DFT results

Formula; Symmetry; System; experimental value; Theory; Remark; Result
ScInAlN3; P3m1; -; -; PBEsol; -; bulk modulus B 213 GPa
orthorhombic tridymite (silica); C222_1; -0.8% [100] uniaxial strain; unstrained SiO2 (quartz, P3121): band gap 9.0 eV (approximate); HSE06; -; theoretical bandgap 7.3 eV
Cu3Sn; P6_3/mmc; -3% biaxial strain in (0001), no Poisson relaxation; -; PET-OMat-S (machine-learned potential); -; "strain energy per atom 19.49 meV per atom; average in-plane stress (tensile positive) -7.939 GPa"
ordered PbS0.5Se0.5; P4/nmm; +1.5% isotropic strain within the (001) plane; -; PBEsol; doubtful: the gap is so narrow that the bands may be inverted; directionally averaged hole effective mass (harmonic mean) 0.113 m_e